Simulation summary

Formula & Space group & System & Theory & Remark & Result & experimental value \\
\hline
fluorite-type LuH$_{2}$ & Fm$\bar{3}$m, cubic & neutral Lu-site vacancy, 24-atom supercell & r²SCAN & - & density of states within about 0.4 eV of the Fermi level 0.174 states/eV per atom & - \\
ZrHf$_{3}$S$_{2}$Se$_{4}$Te$_{2}$ & - & nanosheet & optB88-vdW & - & ionization energy 5.26 eV & - \\
Ga4TeSSe2 & P3m1 & - & MACE-MPA-0+D3(BJ) (machine-learned potential) & - & volume 25.0 Å³ per atom & - \\
Al$_{4}$Ga$_{2}$InScO$_{12}$ & P1, triclinic & - & revPBE & doubtful: it includes the strain energy of another functional's geometry & energy of mixing from InGaAl2O6 and ScGaAl2O6 in the Cm structure 2.192 meV/atom & - \\
Nb$_{4}$Ta$_{2}$C$_{3}$ & C2/m, monoclinic & (110)-oriented surface, 5.9 Å thick film & LDA & - & density of states within about 0.2 eV of the Fermi level 0.687 states/eV per atom & - \\
Al6P3Sb2As & C2 & (100) surface, 6.1 Å film & PBEsol & - & electron affinity 4.87 eV & - \\
SnO & Pmn2$_{1}$, orthorhombic & nanosheet, 2-layer slab & PBE+D3(BJ) & - & ionization energy 5.13 eV & SnO (P4/nmm): ionisation energy 4.65 eV (film, p-type, measured in air, photoelectron spectroscopy in air) \\
TiSiN2O & Cc & (010) surface, 8.7 Å film & PBEsol & - & ionization energy 5.13 eV & - \\
Sc6InGaAl4N12 & P-1 & - & PET-OMat-S (machine-learned potential) & - & bulk modulus 204 GPa & - \\
Ga$_{3}$As$_{2}$Sb & Imm2, orthorhombic & (100)-oriented surface, 8.3 Å thick film & PBE0@PBE & - & ionization energy 5.49 eV & - \\
BaAlBTiO$_{6}$ & R3, rhombohedral & - & PBEsol & doubtful & hole mass (harmonic mean over directions) 6.331 m_e & - \\
Al$_{2}$GaIn$_{3}$N$_{6}$ & P3m1, trigonal & Zn-for-In substitution (site 3 of 3), 1 in every 9 substituted & LDA & doubtful: it includes the strain energy of another functional's geometry & substitution energy 0.48 eV & - \\